DFT results

WMn2CuO6 (P1); r²SCAN+U+rVV10; atomic volume 11.2 Å³ per atom
NiMn2 (Immm); r²SCAN; density ρ 7.14 g/cm³; E_hull (compound itself excluded from the hull) 2 meV atom⁻¹; cohesion energy 3.90 eV/atom; DOS(E_F) 0.53 per eV per atom
MnHgF4 (I41md); r²SCAN+U; largest local moment 4.27 Bohr magnetons; magnetic polarization J 0.00 T; energy advantage of parallel spin alignment over the best alternative arrangement -12 meV per magnetic atom
Cs3HSe2O8 (C2/m); r²SCAN; formation energy -1.39 eV/atom